At the DD-r²SCAN level, an arsenic-vacancy complex in c-Si (in its lowest form at each charge) (remark: the spin is unsure) shows a charge-state transition level (0/-) referenced to the VBM of 0.81 eV, a pressure dependence of the (0/-1) level above EV, d(ET − EV)/dP of -45 meV/GPa and a pressure coefficient of the energy separation from the (0/-1) level up to the CBM of 28 meV/GPa.